DFT results

We ran r2SCAN+rVV10 on the 119Sn Mössbauer spectrum of Rb4SnGeTe6 in P1 and found that its isomer shift against CaSnO3 or SnO2 (Sn) is 1.75 mm/s, its quadrupole splitting (Sn) is -0.97 mm/s, its field gradient Vzz (Sn) is 10.4 ×10²¹ V/m² and its field gradient's asymmetry (Sn) is 0.92.

We ran r2SCAN on Sn-119 Mossbauer data on Ca3 Ga3 Pd1 Sn2 in P-62m and found that its isomer shift against CaSnO3 or SnO2 (Sn) is 2.02 mm/s, its quadrupole splitting (Sn) is 2.12 mm/s, its field gradient Vzz (Sn) is -25.5 ×10²¹ V/m² and its field gradient's asymmetry (Sn) is 0.00.

When Sn-119 Mossbauer data on Cs1 Pt1 Sn2 in Cmcm is calculated with r2SCAN, the isomer shift against CaSnO3 or SnO2 (Sn) is 2.19 mm/s, the quadrupole splitting (Sn) is 0.16 mm/s, the field gradient Vzz (Sn) is -1.83 ×10²¹ V/m² and the field gradient's asymmetry (Sn) is 0.42.

We ran r2SCAN on Sn-119 Mossbauer data on Ba1 Na2 Sn2 Sr2 in R-3m and found that its isomer shift against CaSnO3 or SnO2 (Sn) is 1.83 mm/s, its quadrupole splitting (Sn) is -0.21 mm/s, its field gradient Vzz (Sn) is 2.54 ×10²¹ V/m² and its field gradient's asymmetry (Sn) is 0.00.

When Sn-119 Mossbauer data on Mn3 Pt12 Sn1 in P4/mmm is calculated with r2SCAN, the isomer shift against CaSnO3 or SnO2 (Sn) is 1.40 mm/s, the quadrupole splitting (Sn) is -0.15 mm/s, the field gradient Vzz (Sn) is 1.76 ×10²¹ V/m² and the field gradient's asymmetry (Sn) is 0.00.

When the 119Sn Mössbauer spectrum of Zr2Zn3Sn in Fmmm is calculated with r2SCAN, the isomer shift against CaSnO3 or SnO2 (Sn) is 1.58 mm/s, the quadrupole splitting (Sn) is -0.42 mm/s, the field gradient Vzz (Sn) is 5.01 ×10²¹ V/m² and the field gradient's asymmetry (Sn) is 0.04.

When Sn-119 Mossbauer data on Cl8 O2 Se2 Sn1 in C2/c is calculated with r2SCAN+rVV10, the isomer shift against CaSnO3 or SnO2 (Sn) is 0.54 mm/s, the quadrupole splitting (Sn) is -0.21 mm/s, the field gradient Vzz (Sn) is 2.35 ×10²¹ V/m² and the field gradient's asymmetry (Sn) is 0.77.

We ran r2SCAN on Sn-119 Mossbauer data on Ga6 Mg1 Sn1 in P4/mmm and found that its isomer shift against CaSnO3 or SnO2 (Sn) is 2.71 mm/s, its quadrupole splitting (Sn) is -0.72 mm/s, its field gradient Vzz (Sn) is 8.67 ×10²¹ V/m² and its field gradient's asymmetry (Sn) is 0.00.

We ran r2SCAN on Sn-119 Mossbauer data on Ru3 Sc2 Sn1 in P-3m1 and found that its isomer shift against CaSnO3 or SnO2 (Sn) is 1.27 mm/s, its quadrupole splitting (Sn) is 0.35 mm/s, its field gradient Vzz (Sn) is -4.17 ×10²¹ V/m² and its field gradient's asymmetry (Sn) is 0.00.

We ran r2SCAN on the 119Sn Mössbauer spectrum of Au2PdSn in I-4m2 and found that its isomer shift against CaSnO3 or SnO2 (Sn) is 1.91 mm/s, its quadrupole splitting (Sn) is 0.11 mm/s, its field gradient Vzz (Sn) is -1.32 ×10²¹ V/m² and its field gradient's asymmetry (Sn) is 0.00.

We ran r2SCAN on Sn-119 Mossbauer data on CsSnF3 (cesium tin fluoride) in Pnma and found that its isomer shift against CaSnO3 or SnO2 (Sn) is 3.05 mm/s, its quadrupole splitting (Sn) is 2.28 mm/s, its field gradient Vzz (Sn) is -27.3 ×10²¹ V/m² and its field gradient's asymmetry (Sn) is 0.20.

We ran r2SCAN on Sn-119 Mossbauer data on Ag1 La1 Sn1 in P-6m2 and found that its isomer shift against CaSnO3 or SnO2 (Sn) is 1.82 mm/s, its quadrupole splitting (Sn) is -0.63 mm/s, its field gradient Vzz (Sn) is 7.66 ×10²¹ V/m² and its field gradient's asymmetry (Sn) is 0.00.

We ran r2SCAN on Sn-119 Mossbauer data on Au4 Sn3 in I-43d and found that its isomer shift against CaSnO3 or SnO2 (Sn) is 2.44 mm/s, its quadrupole splitting (Sn) is -0.08 mm/s, its field gradient Vzz (Sn) is 0.97 ×10²¹ V/m² and its field gradient's asymmetry (Sn) is 0.00.

When Sn-119 Mossbauer data on Sn1 Ta3 Te6 in P63/mcm is calculated with r2SCAN+rVV10, the isomer shift against CaSnO3 or SnO2 (Sn) is 3.59 mm/s, the quadrupole splitting (Sn) is -0.30 mm/s, the field gradient Vzz (Sn) is 3.64 ×10²¹ V/m² and the field gradient's asymmetry (Sn) is 0.00.

When Sn-119 Mossbauer data on Ir1 Li2 Mg2 Ni1 Sn2 in P-4m2 is calculated with r2SCAN, the isomer shift against CaSnO3 or SnO2 (Sn) is 1.51 mm/s, the quadrupole splitting (Sn) is -0.05 mm/s, the field gradient Vzz (Sn) is 0.56 ×10²¹ V/m² and the field gradient's asymmetry (Sn) is 0.30.

When Sn-119 Mossbauer data on Ge1 In3 Sn2 Te6 in C2/m is calculated with r2SCAN+rVV10, the isomer shift against CaSnO3 or SnO2 (Sn) is 3.30 mm/s and the quadrupole splitting (Sn) is 0.05 mm/s.

When the 119Sn Mössbauer spectrum of TlCuSnCl6 in P-31c is calculated with r2SCAN+rVV10, the isomer shift against CaSnO3 or SnO2 (Sn) is 0.92 mm/s, the quadrupole splitting (Sn) is -0.02 mm/s, the field gradient Vzz (Sn) is 0.27 ×10²¹ V/m² and the field gradient's asymmetry (Sn) is 0.00.

We ran r2SCAN on Sn-119 Mossbauer data on La3 Ni3 Sn1 in P63/m and found that its isomer shift against CaSnO3 or SnO2 (Sn) is 2.02 mm/s, its quadrupole splitting (Sn) is -1.38 mm/s, its field gradient Vzz (Sn) is 16.7 ×10²¹ V/m² and its field gradient's asymmetry (Sn) is 0.00.

When the 119Sn Mössbauer spectrum of Rh3SnB in R-3m is calculated with r2SCAN, the isomer shift against CaSnO3 or SnO2 (Sn) is 1.77 mm/s, the quadrupole splitting (Sn) is -0.95 mm/s, the field gradient Vzz (Sn) is 11.5 ×10²¹ V/m² and the field gradient's asymmetry (Sn) is 0.00.

We ran r2SCAN+rVV10 on Sn-119 Mossbauer data on Br6 Cs2 Mn1 Sn1 in Fm-3m and found that its isomer shift against CaSnO3 or SnO2 (Sn) is 4.15 mm/s, its quadrupole splitting (Sn) is 0.03 mm/s, its field gradient Vzz (Sn) is -0.32 ×10²¹ V/m² and its field gradient's asymmetry (Sn) is 0.00.

We ran r2SCAN+rVV10 on the 119Sn Mössbauer spectrum of C18H18SiSn in P-1 and found that its isomer shift against CaSnO3 or SnO2 (Sn) is 1.33 mm/s, its quadrupole splitting (Sn) is -0.25 mm/s, its field gradient Vzz (Sn) is 2.81 ×10²¹ V/m² and its field gradient's asymmetry (Sn) is 0.76.

We ran r2SCAN on Sn-119 Mossbauer data on Ag1 S4 Sn1 Te1 in Imma and found that its isomer shift against CaSnO3 or SnO2 (Sn) is 2.24 mm/s, its quadrupole splitting (Sn) is 0.15 mm/s, its field gradient Vzz (Sn) is -1.63 ×10²¹ V/m² and its field gradient's asymmetry (Sn) is 0.91.

We ran r2SCAN on Sn-119 Mossbauer data on Ge2 Sn2 Sr3 in Immm and found that its isomer shift against CaSnO3 or SnO2 (Sn) is 2.03 mm/s, its quadrupole splitting (Sn) is 1.58 mm/s, its field gradient Vzz (Sn) is -19.0 ×10²¹ V/m² and its field gradient's asymmetry (Sn) is 0.17.

When the 119Sn Mössbauer spectrum of Tl2PbSnF6 in P1 is calculated with r2SCAN, the isomer shift against CaSnO3 or SnO2 (Sn) is 3.28 mm/s, the quadrupole splitting (Sn) is 1.85 mm/s, the field gradient Vzz (Sn) is -22.4 ×10²¹ V/m² and the field gradient's asymmetry (Sn) is 0.03.

We ran r2SCAN on Sn-119 Mossbauer data on Au1 Co1 Se3 Sn1 in Cmcm and found that its isomer shift against CaSnO3 or SnO2 (Sn) is 2.50 mm/s, its quadrupole splitting (Sn) is 1.11 mm/s, its field gradient Vzz (Sn) is -11.8 ×10²¹ V/m² and its field gradient's asymmetry (Sn) is 0.90.

When Sn-119 Mossbauer data on Ce1 Co1 H2 Sn1 in P63/mmc is calculated with r2SCAN, the isomer shift against CaSnO3 or SnO2 (Sn) is 1.88 mm/s, the quadrupole splitting (Sn) is -2.03 mm/s, the field gradient Vzz (Sn) is 24.5 ×10²¹ V/m² and the field gradient's asymmetry (Sn) is 0.01.

When the 119Sn Mössbauer spectrum of Y2Pd2Sn in P4/mbm is calculated with r2SCAN, the isomer shift against CaSnO3 or SnO2 (Sn) is 1.82 mm/s, the quadrupole splitting (Sn) is -0.74 mm/s, the field gradient Vzz (Sn) is 8.90 ×10²¹ V/m² and the field gradient's asymmetry (Sn) is 0.00.

We ran r2SCAN+rVV10 on the 119Sn Mössbauer spectrum of RbKSnSeS2 in P-1 and found that its isomer shift against CaSnO3 or SnO2 (Sn) is 1.35 mm/s, its quadrupole splitting (Sn) is 1.24 mm/s, its field gradient Vzz (Sn) is 13.0 ×10²¹ V/m² and its field gradient's asymmetry (Sn) is 1.

When the 119Sn Mössbauer spectrum of BaAg2SnAs in I4mm is calculated with r2SCAN+rVV10, the isomer shift against CaSnO3 or SnO2 (Sn) is 1.90 mm/s, the quadrupole splitting (Sn) is -0.97 mm/s, the field gradient Vzz (Sn) is 11.8 ×10²¹ V/m² and the field gradient's asymmetry (Sn) is 0.00.

When the 119Sn Mössbauer spectrum of La6Fe13Sn in I4/mcm is calculated with r2SCAN, the isomer shift against CaSnO3 or SnO2 (Sn) is 1.82 mm/s, the quadrupole splitting (Sn) is 0.26 mm/s, the field gradient Vzz (Sn) is -3.16 ×10²¹ V/m² and the field gradient's asymmetry (Sn) is 0.00.

When Sn-119 Mossbauer data on Hf2 Pt9 Sn1 in P4/mmm is calculated with r2SCAN, the isomer shift against CaSnO3 or SnO2 (Sn) is 1.45 mm/s, the quadrupole splitting (Sn) is -0.19 mm/s, the field gradient Vzz (Sn) is 2.27 ×10²¹ V/m² and the field gradient's asymmetry (Sn) is 0.00.

We ran r2SCAN on Sn-119 Mossbauer data on C1 La2 Sn1 Y1 in P4/mmm and found that its isomer shift against CaSnO3 or SnO2 (Sn) is 1.77 mm/s, its quadrupole splitting (Sn) is 0.57 mm/s, its field gradient Vzz (Sn) is -6.93 ×10²¹ V/m² and its field gradient's asymmetry (Sn) is 0.00.